Calculated properties

Q: What does r2SCAN give for Rh5Zn4Ga (P4/mmm)?
A: The CIELAB lightness L* is 75, the a* is -1, the CIE 1976 b* coordinate is -1 and the CIELAB chroma C* is 1.

Task: estimate the r2SCAN result for PtAg$_{3}$ (No. 221).
Answer: CIELAB lightness L* 81, a* 1, CIE 1976 b* coordinate 12 and CIELAB chroma C* 12

Task: estimate the r2SCAN result for Nb$_{5}$Ru$_{6}$Zn (No. 65).
Answer: CIELAB lightness L* 81, a* -1, CIE 1976 b* coordinate -2 and CIELAB chroma C* 2

Q: What does r2SCAN give for B2Co3Dy (P6/mmm, No. 191)?
A: The CIELAB lightness L* is 78, the a* is 0.00, the CIE 1976 b* coordinate is 5 and the CIELAB chroma C* is 5.